Simulation summary

crystal, system, theory, remark, vertical position of the mobile cation relative to the layer centre (positive up) [Å]
monolayer AgBiP₂S₆ with a CuInP₂S₆-type structure, "P↑, relaxed from a polar initial configuration", r2SCAN meta-GGA, the same calculation in r2SCAN+rVV10 missed its lab check; it has no polar well, 0.002